DFT (r2SCAN) predicts that aluminum substituting for gallium in H3GaNF3 (C2, No. 5) (site fraction 1/6) has a substitutional energy of -3.5 eV.

DFT-PBEsol gives a (001) slab of Au2Cu3Al2 intermetallic (C2/m, No. 12) (d_slab = 6.3 Å) an electron work function of 4.3 eV.

DFT-PBEsol predicts that manganese substituting for cobalt in Mg4Co intermetallic (C2/c, No. 15) (site fraction 1/6) has a D(E) averaged from about 0.4 eV below to about 0.4 eV above E_F of 0.590 states/eV per atom, a near-E_F spin polarization of -34.01 %, a net spin magnetic moment per cell of 7.628 μ_B and a highest spin moment of any atom of 3.277 μ_B.

DFT (r2SCAN) gives a neutral titanium vacancy in lithium titanium nitride Li2TiN2 (P-3m1, No. 164) (45-atom supercell, referenced to the pure elements) a ΔE_f of 11.3 eV.